First-principles data

a 4-atom Mg cluster on monolayer MoTe2, unreacted with the surface by r2SCAN+rVV10 in VASP (remark: this method missed its lab check) -> E_upright/heaped − E_flat 0.01 eV
adsorbed Pd cluster of size n = 5 on Rh(111), no reaction with the surface by r2SCAN+rVV10 (remark: this method missed its lab check; the program warned about an electronic state; the slab's magnetism may be an artefact) -> E_upright/heaped − E_flat 1.07 eV
supported antimony cluster of 4 atoms on uncovered CoSi2(111) (Si-Co-Si trilayer-terminated), no reaction with the surface by r2SCAN+rVV10 (remark: this method missed its lab check) -> E_upright/heaped − E_flat 1.43 eV
W_5 on clean rutile TiO2(110), no reaction with the surface by DFT-PBEsol (remark: the same calculation in r2SCAN+rVV10 missed its lab check; depends on the slab's thickness; the flat form isn't level) -> E_upright/heaped − E_flat -1.94 eV
cluster of 5 Sn atoms on Si(111) with each top Si atom bonded to one CH3, no reaction with the surface by DFT-PBEsol (remark: the same calculation in r2SCAN+rVV10 missed its lab check; may include a change of the surface itself; the flat form isn't level) -> E_upright/heaped − E_flat -1.10 eV
Mg_5 adsorbed on pristine β-Mo2N(001), no reaction with the surface by RPBE (remark: the same calculation in r2SCAN+rVV10 missed its lab check; a larger cell may hold a lower, longer shape) -> E_upright/heaped − E_flat 0.75 eV
a 3-atom Sb cluster on bare TiC(100), unreacted with the surface by RPBE (remark: the same calculation in r2SCAN+rVV10 missed its lab check) -> E_upright/heaped − E_flat 1.10 eV
Nb_4 cluster on the clean m-HfO2(-111) surface, no reaction with the surface by DFT-PBEsol (remark: the same calculation in r2SCAN+rVV10 missed its lab check) -> E_upright/heaped − E_flat 0.42 eV
a 4-atom Au cluster on monolayer 1T-SnS2, unreacted with the surface by r2SCAN+rVV10 (remark: this method missed its lab check) -> E_upright/heaped − E_flat -0.86 eV
Bi_3 cluster on the clean GaN(10-10) surface, no reaction with the surface by DFT-PBEsol (remark: the same calculation in r2SCAN+rVV10 missed its lab check) -> E_upright/heaped − E_flat 1.30 eV
Sb_6 on β-Si3N4(10-10) (4.5 NH2 nm⁻² and 4.5 NH nm⁻²), no reaction with the surface by r2SCAN+rVV10 (remark: this method missed its lab check; the flat form isn't level) -> E_upright/heaped − E_flat -1.18 eV
Nb_6 cluster on the clean MgO(100) surface, no reaction with the surface by rev-vdW-DF2 (remark: the same calculation in r2SCAN+rVV10 missed its lab check; the program warned about an electronic state) -> E_upright/heaped − E_flat -1.27 eV
Fe_3 cluster on the clean RuO2(110) surface, no reaction with the surface by RPBE (remark: the same calculation in r2SCAN+rVV10 missed its lab check; rests on an intact structure that is metastable against reacting with the surface; the slab's magnetism may be an artefact) -> E_upright/heaped − E_flat 1.13 eV